Simulation summary

w-BN in P63mc, C substituting for N, 1 in 18 by SevenNet-0 (machine-learned potential) -> substitution energy 3.7 eV
ordered In0.5Ga0.5As0.5Sb0.5 in R3m, titanium incorporated on the indium sublattice (Ti_In), 1-in-7 replacement by SevenNet-0 (machine-learned potential) -> substitution energy -0.2 eV
Ga3V3N8 in Pm, silicon incorporated on the nitrogen sublattice (Si_N) (site 3 of 8), 1-in-16 replacement by AM05 (remark: doubtful: it includes the strain energy of another functional's geometry) -> substitution energy 1.6 eV
NbMo3CN3 in P3m1, selenium incorporated on the nitrogen sublattice (Se_N) (site 2 of 3), 1-in-12 replacement by DFT-LDA (remark: doubtful: it includes the strain energy of another functional's geometry) -> substitution energy 5.1 eV
ordered Mg0.75Zn0.25O in P2/m, gallium incorporated on the zinc sublattice (Ga_Zn), 1-in-4 replacement by r2SCAN meta-GGA -> substitution energy 1.9 eV
B2NP in R3m, Si substituting for P, 1 in 7 by GGA-PBE (remark: doubtful: it includes the strain energy of another functional's geometry) -> substitution energy 1.9 eV
LiCl in R-3m, lead incorporated on the lithium sublattice (Pb_Li), doped at 1 in 16, biaxially strained by +1% in the (111) plane by optB86b-vdW (remark: doubtful: it includes the strain energy of another functional's geometry) -> substitution energy 5.3 eV
Ag3Cu3Sn2 in Pmm2, cadmium incorporated on the silver sublattice (Cd_Ag) (site 2 of 2), (100) biaxial strain ε_∥ = -0.75% (ordered-cell indexing), 1 of 12 sublattice sites by r2SCAN meta-GGA (remark: doubtful: it includes the strain energy of another functional's geometry) -> substitution energy 0.4 eV